DFT results

Co2NiCu (R3m) by DFT-PBEsol => density of states within about 0.2 eV of the Fermi energy 0.873 states/eV per atom, average band velocity magnitude at EF 3.269 10⁵ m/s, spin polarization near the Fermi level -59.58 %, G_Hill 99.86 GPa, aggregate Young's modulus Y (VRH) 259.7 GPa, elastic stiffness c11 392.8 GPa
FePd8Ni2 (C2/m) by PET-OMat-S (machine-learned potential) => ΘD (elastic) 313.7 K